Task: estimate the r²SCAN+rVV10 result for hexagonal KO6SbTe (P-6c2).
Answer: calculated band gap 3.44 eV

Q: What does r2SCAN meta-GGA give for rhombohedral Al8C7Hf (R-3m)?
A: The density is 4.29 g/cm³, the energy above competing phases is 9 meV/atom and the cohesive energy is 5.85 eV/atom.

Q: What does HSE06+D3 give for monoclinic C8F8N8S7Sn8Te (Cm)?
A: The calculated band gap with spin-orbit coupling is 3.24 eV, the density is 3.49 g/cm³ and the energy above competing phases is 307 meV/atom.

Q: What does r2SCAN meta-GGA give for the (201) surface of Ni2PtSi4 (C2/m) (no spin)?
A: The surface energy is 1.66 J/m2.

Task: estimate the r2SCAN meta-GGA result for rhombohedral B2O6PbTi (R-3).
Answer: elongation of the equilibrium shape 1, flatness of the equilibrium shape 1.79, share of the equilibrium shape on its main form of face 41 %, mean surface energy of the equilibrium shape 0.57 J/m², formation energy of a 5 nm particle -2.526 eV per atom and sphericity of the equilibrium shape 0.869

Task: estimate the r2SCAN meta-GGA result for K2Ti2O5 (C2/m).
Answer: volume 15.6 Å³/atom

Task: estimate the revTPSS result for an oxygen interstitial in orthorhombic NbW5 (Cmmm).
Answer: binding energy of one added O atom 0.22 eV, volume that one added O atom takes up 9.2 Å³ and change of the cell's net moment with one O atom added 0.00 μB

Q: What does r2SCAN meta-GGA give for triclinic Bi3Cu4InO32W8 (P-1)?
A: The magnetic moment is 0.00 μB/atom.